Computed values

compound  case  method  remark  ¹⁷O C_Q [MHz]
a-InGaZnO$_4$ (cooling rate 3 K/ps)  O atom (bonded to 2 In and 2 Zn; 3.61 Å from the defect) at interstitial H (charge +1; as a hydroxyl; nearest metals Ga at 2.4 Å, In at 2.6 Å, Zn at 2.7 Å, Zn at 2.7 Å and Ga at 2.9 Å)  LAK on r2SCAN geometries  such values missed their lab check; a learned potential made the glass  -2.65